Task: estimate the r2SCAN result for cubic Y3Ru4Ge13 in No. 223.
Answer: average QTAIM atomic volume of Y 15.1 Å³, average QTAIM atomic volume of Ru 18.4 Å³ and average QTAIM atomic volume of Ge 18.8 Å³

Task: estimate the r2SCAN+U result for tetragonal ZnMnSnO4 in No. 91.
Answer: average QTAIM atomic volume of Zn 8.6 Å³, average QTAIM atomic volume of Mn 9.4 Å³, average QTAIM atomic volume of Sn 13.3 Å³ and average QTAIM atomic volume of O 13.2 Å³

Task: estimate the r2SCAN result for Pd5Au4In in P4/mmm.
Answer: average QTAIM atomic volume of Pd 15.7 Å³, average QTAIM atomic volume of Au 17.8 Å³ and average QTAIM atomic volume of In 14.8 Å³

Task: estimate the r2SCAN+rVV10 result for triclinic C18H13BrN2O in No. 2.
Answer: average QTAIM atomic volume of C 10.3 Å³, average QTAIM atomic volume of H 6.0 Å³, average QTAIM atomic volume of O 13.5 Å³, average QTAIM atomic volume of N 19.4 Å³ and average QTAIM atomic volume of Br 37.2 Å³